Formula & Space group & Case & Theory & Result \\
\hline
Co$_3$CuAl$_4$ & P3m1 & - & HSE06 hybrid DFT & total magnetic moment per atom 0.64 μB per atom \\
Ba$_2$UMnS$_6$ & Fm$\bar{3}$m & +0.5% uniaxial deformation along [110] & TASK & maximum spin magnetic moment on a single atom 4.193 μB \\